We ran AM05 on cubic PbSnO$_{3}$ (lead metastannate) [Pm$\bar{3}$m] (lattice parameters set to PbTiO$_{3}$ values) and found that its hole eff. mass (directional harmonic avg.) is 0.602 m0.

When trigonal Cd$_{3}$ZnSe$_{4}$ [P3m1] (strained +3% in shear between [11$\bar{2}$0] and [1$\bar{1}$00]) is calculated with WC, the hole eff. mass (directional harmonic avg.) is 0.198 m0, the strain energy is 1.009 meV/atom and the τ is 0.421 GPa.